With RPBE//rev-vdW-DF2, we obtain for the reaction AlBr2* → AlBr* + Br* on Al-terminated D023-ZrAl3(110) an energy barrier for the surface reaction from the adsorbed initial state of 0.21 eV.

Calculations on the surface reaction MoHF5_ads → MoF5_ads + H_ads on single-crystal Mo(110) with RPBE//rev-vdW-DF2 (remark: the saddle is mainly another motion than the bond's breaking) yield an energy barrier for the surface reaction from the adsorbed initial state of 0.47 eV.

Calculations on the reaction CH3CH2I* → C2H5* + I* on Rh(111) precovered with 1.3 hfac per nm² (1.57 nm² cell, hfac: hexafluoroacetylacetonate) with rev-vdW-DF2 (remark: this method missed its lab check on clean surfaces' barriers; further bonds break past the saddle) yield an energy barrier for the surface reaction from the adsorbed initial state of 0.29 eV and a reverse activation barrier from the separately adsorbed products of 1.51 eV.

Calculations on N atom transfer from adsorbed CH2N to the Al-terminated NiAl(100) surface, leaving CH2* with rev-vdW-DF2 (remark: this method missed its lab check) yield an energy barrier for the surface reaction from the adsorbed initial state of 1.30 eV.

Calculations on the reaction Ru(acac)2(CO)2* → Ru(CH3C(O)CHC(CH2)O)(acac)(CO)2* + H* on Ru(10-11) (acac: acetylacetonate) with rev-vdW-DF2 (remark: this method missed its lab check; close to its periodic image, so may depend on the cell's size) yield an energy barrier for the surface reaction from the adsorbed initial state of 0.10 eV and an apparent activation barrier, referenced to the gas-phase reactant of -4.47 eV.

Calculations on the reaction IrCp(CO)2* → IrCp(CO)* + CO* on Ir(111) precovered with 1.2 (Cp) per nm² (1.61 nm² cell) with r²SCAN+rVV10//rev-vdW-DF2 (remark: the same calculation in rev-vdW-DF2 missed its lab check on clean surfaces' barriers; an adsorbate's ring lies on the surface, and has nearly left its metal) yield an energy barrier for the surface reaction from the adsorbed initial state of 0.41 eV.

With optB88-vdW//rev-vdW-DF2, we obtain for the reaction RuH* → Ru* + H* on Al/Ru-terminated RuAl(110) (remark: the same calculation in rev-vdW-DF2 missed its lab check) an energy barrier for the surface reaction from the adsorbed initial state of 0.02 eV.

With optB88-vdW//rev-vdW-DF2, we obtain for the decomposition Al(C2H5)2Cl* → Al(C2H5)Cl* + C2H5* on θ-CuAl2(101) with Al/Cu termination (remark: the same calculation in rev-vdW-DF2 missed its lab check; the saddle is mainly another motion than the bond's breaking) an energy barrier for the surface reaction from the adsorbed initial state of 0.45 eV and an apparent activation barrier, referenced to the gas-phase reactant of -1.08 eV.

Calculations on SiCl4(ads) → SiCl3(ads) + Cl(ads) on Si-terminated CoSi2(111), PF3-precovered at 1.8 nm⁻² (cell cross-section 1.12 nm^2) with RPBE//rev-vdW-DF2 (remark: the reactant is unbound in this method, so this means little) yield an energy barrier for the surface reaction from the adsorbed initial state of 1.63 eV.